DFT results

Task: estimate the r2SCAN+rVV10 shifted to the HSE06 gap result for PdK<sub>2</sub>P<sub>2</sub>S<sub>6</sub> (Pnma, orthorhombic).
Answer: n (E ∥ a, λ = 589 nm) 2.26, index of refraction along b at a wavelength of 589 nm 2.46 and refractive index n<sub>c</sub> at 589 nm 2.55

Q: What does r2SCAN+rVV10 shifted to the HSE06 gap give for Bi<sub>4</sub>GeS<sub>7</sub> (P-3m1, trigonal)?
A: The n<sub>o</sub>(589 nm) is 5.05 and the refractive index n<sub>c</sub> at 589 nm is 4.37.

Task: estimate the r2SCAN shifted to the HSE06 gap result for Na<sub>6</sub>Be<sub>2</sub>O<sub>5</sub> (sodium beryllium oxide) (P4<sub>2</sub>/mnm, tetragonal).
Answer: n<sub>o</sub>(589 nm) 1.60 and refractive index n<sub>c</sub> at 589 nm 1.59

Q: What does r2SCAN shifted to the HSE06 gap give for Tl2Zn3RuF12 (R-3m, rhombohedral)?
A: The n<sub>o</sub>(589 nm) is 1.65 and the refractive index n<sub>c</sub> at 589 nm is 1.67.

Task: estimate the r2SCAN shifted to the HSE06 gap result for La<sub>5</sub>AcN<sub>6</sub> (lanthanum actinium nitride) (C2/m, monoclinic).
Answer: refractive index (589 nm, nearly ⊥ bc plane) 2.63, index of refraction along b at a wavelength of 589 nm 2.64 and RI at 589 nm (3° from the c axis) 2.65

Task: estimate the r2SCAN shifted to the HSE06 gap result for KMoO<sub>6</sub>I (P2<sub>1</sub>/c, monoclinic).
Answer: refractive index n for 589 nm light polarised normal to (001) 2.03, n (E ∥ a, λ = 589 nm) 2.08 and index of refraction along b at a wavelength of 589 nm 2.11

Task: estimate the r2SCAN+U shifted to the HSE06 gap result for CuNi9O10 (P-1).
Answer: real part of the refractive index at 589 nm with the electric field 46° off the a axis 2.18, RI at 589 nm (18° from the c axis) 2.23 and 589 nm refractive index along an indicatrix axis inclined at 24° to b 2.33

Task: estimate the r2SCAN shifted to the HSE06 gap result for Nb<sub>3</sub>La<sub>2</sub>O<sub>8</sub>S<sub>2</sub> (Pnnm, orthorhombic).
Answer: n (E ∥ a, λ = 589 nm) 2.44, index of refraction along b at a wavelength of 589 nm 2.44 and refractive index n<sub>c</sub> at 589 nm 2.94

Task: estimate the r2SCAN+U shifted to the HSE06 gap result for RbMnCr<sub>2</sub>O<sub>8</sub> (rubidium manganese chromium oxide) (P-1, triclinic).
Answer: RI at 589 nm (32° from the c axis) 2.12, real part of the refractive index at 589 nm with the electric field 28° off the a axis 2.16 and refractive index at 589 nm nearly normal to the ac plane 2.28

Task: estimate the r2SCAN shifted to the HSE06 gap result for Mg<sub>2</sub>BO<sub>3</sub>F (R-3c, rhombohedral).
Answer: n<sub>o</sub>(589 nm) 1.41 and refractive index n<sub>c</sub> at 589 nm 1.36

Task: estimate the r2SCAN+rVV10 shifted to the HSE06 gap result for La6OsI10 (P-1, triclinic).
Answer: RI at 589 nm (15° from the c axis) 2.05, real part of the refractive index at 589 nm with the electric field 17° off the a axis 2.18 and 589 nm refractive index along an indicatrix axis inclined at 33° to b 2.48

Task: estimate the r2SCAN+rVV10 shifted to the HSE06 gap result for HoYCBr2 (P3m1).
Answer: n<sub>o</sub>(589 nm) 2.52 and refractive index n<sub>c</sub> at 589 nm 2.63

Q: What does r2SCAN+rVV10 shifted to the HSE06 gap give for La<sub>2</sub>MgZnTe<sub>5</sub> (lanthanum magnesium zinc telluride) (Cmc2<sub>1</sub>, orthorhombic)?
A: The n (E ∥ a, λ = 589 nm) is 3.56, the index of refraction along b at a wavelength of 589 nm is 3.59 and the refractive index n<sub>c</sub> at 589 nm is 3.57.

Q: What does r2SCAN shifted to the HSE06 gap give for SrAg2RuF8 (P2/m)?
A: The real part of the refractive index at 589 nm with the electric field 31° off the a axis is 1.77, the index of refraction along b at a wavelength of 589 nm is 1.92 and the RI at 589 nm (37° from the c axis) is 2.24.

Q: What does r2SCAN shifted to the HSE06 gap give for Ag<sub>3</sub>VF<sub>8</sub> (silver vanadium fluoride) (C222, orthorhombic)?
A: The n (E ∥ a, λ = 589 nm) is 1.66, the index of refraction along b at a wavelength of 589 nm is 1.64 and the refractive index n<sub>c</sub> at 589 nm is 1.12.

Task: estimate the r2SCAN+rVV10 shifted to the HSE06 gap result for C<sub>13</sub>H<sub>14</sub>N<sub>6</sub>O<sub>2</sub> (P-1, triclinic).
Answer: RI at 589 nm (39° from the c axis) 1.67, real part of the refractive index at 589 nm with the electric field 24° off the a axis 1.76 and 589 nm refractive index along an indicatrix axis inclined at 35° to b 1.91

Q: What does r2SCAN+rVV10 shifted to the HSE06 gap give for Pb<sub>2</sub>HgCrO<sub>6</sub> (lead mercury chromium oxide) (P-1, triclinic)?
A: The 589 nm refractive index along an indicatrix axis inclined at 35° to b is 2.36, the RI at 589 nm (15° from the c axis) is 2.38 and the real part of the refractive index at 589 nm with the electric field 21° off the a axis is 2.58.

Q: What does r2SCAN shifted to the HSE06 gap give for Rb<sub>2</sub>CoH<sub>5</sub> (rubidium cobalt hydride) (P4/mmm, tetragonal)?
A: The n<sub>o</sub>(589 nm) is 1.71 and the refractive index n<sub>c</sub> at 589 nm is 1.77.

Task: estimate the r2SCAN shifted to the HSE06 gap + SOC result for RbNa<sub>2</sub>BiCl<sub>6</sub> (rubidium sodium bismuth chloride) (R3, rhombohedral).
Answer: n<sub>o</sub>(589 nm) 1.87 and refractive index n<sub>c</sub> at 589 nm 1.85

Q: What does r2SCAN shifted to the HSE06 gap give for orthorhombic indium vanadate?
A: The n (E ∥ a, λ = 589 nm) is 2.01, the index of refraction along b at a wavelength of 589 nm is 2.04 and the refractive index n<sub>c</sub> at 589 nm is 2.10.

Task: estimate the r2SCAN+rVV10 shifted to the HSE06 gap result for PbMg3Cl8 (R-3m).
Answer: n<sub>o</sub>(589 nm) 1.87 and refractive index n<sub>c</sub> at 589 nm 1.80

Q: What does r2SCAN shifted to the HSE06 gap give for Na<sub>3</sub>O<sub>3</sub>N (I4cm, tetragonal)?
A: The n<sub>o</sub>(589 nm) is 2.27 and the refractive index n<sub>c</sub> at 589 nm is 2.15.

Task: estimate the r2SCAN+U shifted to the HSE06 gap result for La2MnFeO6 (C2/m).
Answer: RI at 589 nm (59° from the c axis) 2.35, index of refraction along b at a wavelength of 589 nm 2.37 and real part of the refractive index at 589 nm with the electric field 26° off the a axis 2.46

Task: estimate the r2SCAN+rVV10 shifted to the HSE06 gap result for K2AgCuCl4 (Imma).
Answer: n (E ∥ a, λ = 589 nm) 1.71, index of refraction along b at a wavelength of 589 nm 1.71 and refractive index n<sub>c</sub> at 589 nm 1.79

Task: estimate the r2SCAN+rVV10 shifted to the HSE06 gap result for Cs<sub>3</sub>Hg<sub>2</sub>Br<sub>7</sub> (cesium mercury bromide) (Cmmm, orthorhombic).
Answer: n (E ∥ a, λ = 589 nm) 2.33, index of refraction along b at a wavelength of 589 nm 2.32 and refractive index n<sub>c</sub> at 589 nm 2.46

Q: What does r2SCAN+rVV10 shifted to the HSE06 gap give for La<sub>2</sub>GeS<sub>5</sub> (P2<sub>1</sub>/c, monoclinic)?
A: The real part of the refractive index at 589 nm with the electric field 27° off the a axis is 2.56, the RI at 589 nm (45° from the c axis) is 2.63 and the index of refraction along b at a wavelength of 589 nm is 2.65.

Q: What does r2SCAN shifted to the HSE06 gap give for Na8P8O24·6H2O (P-1)?
A: The 589 nm refractive index along an indicatrix axis inclined at 30° to b is 1.47, the RI at 589 nm (23° from the c axis) is 1.48 and the real part of the refractive index at 589 nm with the electric field 29° off the a axis is 1.50.

Task: estimate the r2SCAN+rVV10 shifted to the HSE06 gap result for NH<sub>4</sub>BAsO<sub>4</sub>F (Cc, monoclinic).
Answer: index of refraction along b at a wavelength of 589 nm 1.59, real part of the refractive index at 589 nm with the electric field 12° off the a axis 1.59 and RI at 589 nm (12° from the c axis) 1.62

Task: estimate the r2SCAN+rVV10 shifted to the HSE06 gap result for NbBr<sub>3</sub>F<sub>6</sub> (P-1, triclinic).
Answer: 589 nm refractive index along an indicatrix axis inclined at 48° to b 1.58, real part of the refractive index at 589 nm with the electric field 51° off the a axis 1.79 and RI at 589 nm (31° from the c axis) 2.15

Task: estimate the r2SCAN shifted to the HSE06 gap result for ZnBaOSe (P6<sub>3</sub>mc, hexagonal).
Answer: n<sub>o</sub>(589 nm) 2.39 and refractive index n<sub>c</sub> at 589 nm 2.12

Q: What does r2SCAN+rVV10 shifted to the HSE06 gap give for Ag<sub>2</sub>BeBr<sub>4</sub> (silver beryllium bromide) (I-42m, tetragonal)?
A: The n<sub>o</sub>(589 nm) is 1.93 and the refractive index n<sub>c</sub> at 589 nm is 1.95.

Q: What does r2SCAN+rVV10 shifted to the HSE06 gap give for KLiCu<sub>2</sub>Cl<sub>4</sub> (potassium lithium copper chloride) (I222, orthorhombic)?
A: The n (E ∥ a, λ = 589 nm) is 1.81, the index of refraction along b at a wavelength of 589 nm is 1.80 and the refractive index n<sub>c</sub> at 589 nm is 1.80.